Simulation summary

According to hybrid DFT (HSE06), matlockite-type BaFCl(100) (6.5 Å thick layer) has a conduction band minimum below the vacuum level of 1.0 eV.

At the DFT (r2SCAN) level, the (010) surface of CsPbAs (R3m) (19.6 Å film) shows a conduction band minimum below the vacuum level of 2.3 eV.

According to sX-LDA, the (11-20) surface of AcTlSe2 (R-3m) (11.3 Å film) has a conduction band minimum below the vacuum level of 2.9 eV.

At the DFT (r2SCAN) level, P substituting for O (site 1 of 3) in a sheet of SnI2O6F2 (1 in 18) (remark: doubtful) shows a conduction band minimum below the vacuum level of 4.7 eV.

At the hybrid DFT (HSE06) level, rhombohedral Ga$_{5}$PAs$_{3}$Sb(11-20) (R3m) (8.1 Å thick layer) shows a conduction band minimum below the vacuum level of 3.8 eV.

According to DFT (PBEsol), rhombohedral Cd$_{3}$ZnSTe$_{3}$(11-20) (R3m) (6.6 Å thick layer) has a conduction band minimum below the vacuum level of 3.8 eV.

At the DFT (r2SCAN) level, tetragonal NaZnAsO$_{4}$(100) (I-4) (5.1 Å thick layer) shows a conduction band minimum below the vacuum level of 2.5 eV.

According to r2SCAN+D3(BJ)-ATM, rhombohedral In$_{2}$Al$_{2}$BAs$_{5}$(11-20) (R3m) (8.0 Å thick layer) has a conduction band minimum below the vacuum level of 4.0 eV.

According to rMS-RPBEl, the (11-20) surface of CaSnTeO6 (P312) (10.6 Å film) has a conduction band minimum below the vacuum level of 4.8 eV.

At the TASK level, a sheet of InGaSTe (remark: doubtful) shows a conduction band minimum below the vacuum level of 4.2 eV.

At the DFT (r2SCAN) level, the (11-20) surface of InAl3Sb4 (R3m) (11.1 Å film) shows a conduction band minimum below the vacuum level of 4.2 eV.

At the mBEEF level, a sheet of monoclinic HfZrSSe$_{3}$ (Cm) (layer count 1) shows a conduction band minimum below the vacuum level of 5.2 eV.

At the DFT (LDA) level, the (010) surface of Ge3O4 (Pbam) (12.5 Å film) shows a conduction band minimum below the vacuum level of 4.1 eV.

According to hybrid DFT (HSE06), rhombohedral LaAgSeTe(11-20) (R-3m) (4.7 Å thick layer) has a conduction band minimum below the vacuum level of 3.0 eV.

According to DFT (LDA), the (010) surface of Sr2GeNAs (P21/m) (5.9 Å film) has a conduction band minimum below the vacuum level of 2.5 eV.

At the DFT (LDA) level, a sheet of 16H polytype of CdI$_{2}$ (P6$_{3}$mc) (2 ML) shows a conduction band minimum below the vacuum level of 4.1 eV.

According to rev-vdW-DF2, the (11-20) surface of PbHfO3 (R-3) (11.3 Å film) has a conduction band minimum below the vacuum level of 2.8 eV.

At the HISS level, rhombohedral ZnAlPS(11-20) (R3m) (13.4 Å thick layer) shows a conduction band minimum below the vacuum level of 3.7 eV.

According to DFT (PBEsol), orthorhombic La$_{2}$OSe$_{2}$(110) (Cmc2$_{1}$) (12.0 Å thick layer) has a conduction band minimum below the vacuum level of 3.5 eV.

At the r2SCAN+D3(BJ)-ATM level, monoclinic RbSnCl$_{3}$(100) (P2$_{1}$/m) (16.5 Å thick layer) shows a conduction band minimum below the vacuum level of 2.6 eV.

At the DFT (PBEsol) level, rhombohedral HgAsP(11-20) (R3m) (10.2 Å thick layer) shows a conduction band minimum below the vacuum level of 4.5 eV.

According to DFT (LDA), monoclinic Sc$_{2}$Te$_{3}$(010) (P2$_{1}$/m) (10.1 Å thick layer) has a conduction band minimum below the vacuum level of 4.8 eV.

According to BLYP+D3(BJ), tetragonal CsMgBi(100) (P4/nmm) (5.0 Å thick layer) has a conduction band minimum below the vacuum level of 0.6 eV.

At the hybrid DFT (HSE06) level, cubic BaSiF$_{6}$(110) (Fm-3m) (6.0 Å thick layer) shows a conduction band minimum below the vacuum level of 2.0 eV.

At the DFT (PBEsol) level, scheelite SrWO$_{4}$(101) (I4$_{1}$/a) (9.8 Å thick layer) shows a conduction band minimum below the vacuum level of 1.2 eV.

At the HISS level, monoclinic CaInO$_{2}$Cl(100) (C2/m) (16.2 Å thick layer) shows a conduction band minimum below the vacuum level of 3.7 eV.

According to r2SCAN-L, a (110) film of Ga$_{2}$NP (roughly 9 angstroms thick, using the ordered phase's crystallographic axes) has a conduction band minimum below the vacuum level of 3.9 eV.

At the r2SCAN+D4 level, trigonal UBi$_{2}$O$_{6}$(11-20) (P-3m1) (3.9 Å thick layer) shows a conduction band minimum below the vacuum level of 3.9 eV.

According to DFT (PBEsol), tetragonal MgCuP(001) (P4/nmm) (18.3 Å thick layer) has a conduction band minimum below the vacuum level of 2.8 eV.

At the hybrid DFT (HSE06) level, trirutile Ta$_{2}$VO$_{6}$(100) (4.8 Å thick layer) (remark: not the ground state) shows a conduction band minimum below the vacuum level of 4.0 eV.

At the DFT (PBEsol) level, tetragonal BaZnTiSe$_{4}$(100) (P4/nbm) (12.2 Å thick layer) shows a conduction band minimum below the vacuum level of 4.1 eV.

At the r2SCAN+D3(BJ) level, a sheet of monoclinic InGa$_{5}$Se$_{5}$S (Cm) (layer count 1) (remark: doubtful) shows a conduction band minimum below the vacuum level of 3.6 eV.